DFT results

intermetallic Cu₆Zn₅Ga in Cmmm, #65 by r²SCAN -> imaginary part of the interband dielectric function at 0.5 eV 30, imaginary part of the interband dielectric function at 0.75 eV 7.1, imaginary part of the interband dielectric function at 1 eV 2.9, imaginary part of the interband dielectric function at 1.25 eV 1.6, imaginary part of the interband dielectric function at 1.5 eV 1.1, imaginary part of the interband dielectric function at 2 eV 3.9
Mg₅Pt₁₀Si₁₆ (magnesium platinum silicide) in F4̄3m, #216 by r²SCAN -> imaginary part of the interband dielectric function at 3 eV 21, imaginary part of the interband dielectric function at 5 eV 10
intermetallic Sr₂Pd₃CuGa₄ in P4̄m2, #115 by r²SCAN -> imaginary part of the interband dielectric function at 0.5 eV 82, imaginary part of the interband dielectric function at 0.75 eV 54, imaginary part of the interband dielectric function at 1 eV 36, imaginary part of the interband dielectric function at 1.25 eV 26, imaginary part of the interband dielectric function at 1.5 eV 22, imaginary part of the interband dielectric function at 2 eV 11
intermetallic LaAuZn₃ in I4mm, #107 by r²SCAN -> imaginary part of the interband dielectric function at 0.5 eV 91, imaginary part of the interband dielectric function at 0.75 eV 71, imaginary part of the interband dielectric function at 1 eV 40, imaginary part of the interband dielectric function at 1.25 eV 22, imaginary part of the interband dielectric function at 1.5 eV 18, imaginary part of the interband dielectric function at 2 eV 11